Simulation summary

Compound & Case & Theory & Shortest Pt-Pt distance within the cluster [Å] & Shortest distance to a surface C atom [Å] & Net Bader charge on the cluster [e] & Net Hirshfeld spin moment on the cluster [μB] & Adhesion energy against the free cluster frozen in this shape (positive if bound) [eV] \\
\hline
3-atom platinum nucleus on the clean TiC(100) surface & most stable of the structures adsorbed flat & r²SCAN+rVV10 & 2.62 & 1.93 & -0.99 & 0.0 & 10.50 \\